Calculated properties

A B atom (bonded to 3 F, and to O of the surface) of intact adsorbed BF3 on amorphous HfO2 with 6.7 OH per nm² (coverage 0.84 per nm²) was studied in PBEsol ΔSCF on r²SCAN+rVV10 geometries (remark: its lab check passed, but had no case like this; one small patch, and a learned potential made the glass; a bond of the surface opens), where its B 1s BE (vs. E_vac of the adsorbate-free surface, one-point calibration to experiment) equals 198.51 eV.